* CaAg2F12 (calcium silver fluoride) (No. 115): HSE theoretical minimum direct band gap 2.93 eV, theoretical electronic band gap Eg with SOC included 2.89 eV
* C12H8N4O (No. 43): HSE theoretical minimum direct band gap 4.55 eV, theoretical electronic band gap Eg with SOC included 4.51 eV
* NH4La(C2O4)(SO4)·H2O (No. 14): r2SCAN+rVV10 theoretical minimum direct band gap 3.93 eV
* PbRb2TeS (No. 11): r2SCAN+rVV10 theoretical minimum direct band gap 1.64 eV, theoretical electronic band gap Eg with SOC included 1.22 eV
* Sr2GaSnAs (P21/m): HSE theoretical minimum direct band gap 0.72 eV, theoretical electronic band gap Eg with SOC included 0.13 eV, theoretical smallest direct gap including spin–orbit coupling (SOC) 0.72 eV
* K2GaTiCl6 (potassium gallium titanium chloride) (No. 2): HSE theoretical minimum direct band gap 2.81 eV
* vacancy-ordered double perovskite Tl2ZrCl6 (Fm-3m): r2SCAN+rVV10 theoretical minimum direct band gap 3.82 eV, theoretical electronic band gap Eg with SOC included 3.79 eV
* CaHgF5 (C2/c): HSE theoretical minimum direct band gap 1.37 eV, theoretical electronic band gap Eg with SOC included 1.35 eV
* Np2H2Br3Cl (P3m1): HSE theoretical minimum direct band gap 2.96 eV
* HgAg2Cl2F2 (No. 12): HSE theoretical minimum direct band gap 2.13 eV, theoretical electronic band gap Eg with SOC included 2.05 eV, theoretical smallest direct gap including spin–orbit coupling (SOC) 2.10 eV
* CrZrVO6 (P42nm): r2SCAN+U theoretical minimum direct band gap 1.02 eV
* Ni6O7 (P-1): HSE theoretical minimum direct band gap 1.94 eV
* Rb3KTl2Br6 (C2/m): HSE theoretical minimum direct band gap 4.52 eV, theoretical electronic band gap Eg with SOC included 4.30 eV, theoretical smallest direct gap including spin–orbit coupling (SOC) 4.30 eV
* bismuth sulfate (Bi2(SO4)3) (No. 148): HSE theoretical minimum direct band gap 5.98 eV, theoretical electronic band gap Eg with SOC included 4.66 eV, theoretical smallest direct gap including spin–orbit coupling (SOC) 4.66 eV
* C10H12O4 (No. 4): HSE theoretical minimum direct band gap 6.93 eV, theoretical electronic band gap Eg with SOC included 6.91 eV
* Cs2Cu3VF12 (Cm): r2SCAN+U theoretical minimum direct band gap 1.51 eV
* RbCuZnS2 (rubidium copper zinc sulfide) (No. 67): HSE theoretical minimum direct band gap 3.42 eV, theoretical electronic band gap Eg with SOC included 3.35 eV
* Rb3AlF6 (rubidium aluminum fluoride) (No. 12): HSE theoretical minimum direct band gap 8.62 eV, theoretical electronic band gap Eg with SOC included 8.52 eV
* BaY(PO4)2 (C2/m): HSE theoretical minimum direct band gap 1.97 eV
* cubic potassium bismuthide: HSE theoretical minimum direct band gap 0.78 eV, theoretical electronic band gap Eg with SOC included 0.30 eV, theoretical smallest direct gap including spin–orbit coupling (SOC) 0.30 eV
* C12H14N2O3S (No. 2): HSE theoretical minimum direct band gap 3.33 eV, theoretical electronic band gap Eg with SOC included 3.33 eV
* BaScF5 (barium scandium fluoride) (No. 15): HSE theoretical minimum direct band gap 8.39 eV, theoretical electronic band gap Eg with SOC included 8.39 eV
* Cu2CoSnSe4 (I-4): HSE theoretical minimum direct band gap 1.15 eV, theoretical electronic band gap Eg with SOC included 1.06 eV
* ZrTiPt2Sn2 intermetallic (No. 6): HSE theoretical minimum direct band gap 1.29 eV, theoretical electronic band gap Eg with SOC included 1.21 eV, theoretical smallest direct gap including spin–orbit coupling (SOC) 1.22 eV